Q: What does r²SCAN+U give for trigonal CsFeIrO$_6$ (P312)?
A: The avg. Bader vol. (Cs) is 36.8 Å³, the avg. Bader vol. (Fe) is 7.7 Å³, the avg. Bader vol. (Ir) is 10.3 Å³ and the avg. Bader vol. (O) is 15.6 Å³.

Task: estimate the HSE06 result for K2PaBr2Cl4 (I4/mmm).
Answer: calculated band-gap energy 3.33 eV

Task: estimate the r2SCAN result for tetragonal CaTi$_2$Pd$_9$ (P4/mmm).
Answer: position of the reflectivity dip 480 nm and reflectivity at the bottom of the spectral dip 54 %

Q: What does r2SCAN give for tetragonal Ba$_2$Ag$_4$Zn$_3$Sn (P$\bar{4}$m2)?
A: The hyperbolic window width is 0.00 eV and the average interband ε₂ between 800 and 2500 nm is 46.

Task: estimate the r2SCAN result for V3SiC2 (P63/mmc).
Answer: ε″ (interband, 3 eV) 16 and ε″ (interband, 5 eV) 14

Q: What does r²SCAN+U shifted to the HSE06 gap give for columbite iron(II) niobate?
A: The long-wavelength index of refraction is 2.33, the electronic part of the relative permittivity (ε$_{el}$) is 5.41, the refractive index at 589 nm is 2.46, the birefringence Δn at long wavelengths is 0.119, the birefringence at a wavelength of 589 nm is 0.181 and the direct absorption onset at α = 1 μm⁻¹ is 2.53 eV.

Q: What does r2SCAN give for rhombohedral ScRh$_4$Sn$_2$ (R$\bar{3}$m)?
A: The ⟨q$_{Bader}$⟩(Sc) is 1.58 e, the ⟨q$_{Bader}$⟩(Rh) is -0.70 e and the ⟨q$_{Bader}$⟩(Sn) is 0.61 e.

Task: estimate the r2SCAN result for Chevrel-phase LaMo$_6$Se$_8$.
Answer: atomic volume 21.3 A^3/atom